Simulation summary

At the hybrid DFT (HSE06) level, H_i near the interface between amorphous SiO<sub>2</sub> and β-Ga<sub>2</sub>O<sub>3</sub>(-201) (1.6 Å into the amorphous SiO2 from interface 2, bonded to 1 O at charge +1, bonded to 1 Ga at charge -1, Fermi level at the VBM of β-Ga2O3, against H2 molecules) (remark: one site in one model; its depth differs with its charge; not checked against measurements) shows an E<sub>form</sub>(q = +1) of -4.23 eV.